Computed values

Within MACE-MPA-0 (machine-learned potential), tetragonal Na<sub>2</sub>TlNbO<sub>4</sub> [I-42m] (remark: doubtful: it relaxed to a cell whose proportions differ from the given one's by over 8%) is found to have a formation enthalpy of -2.1 eV per atom.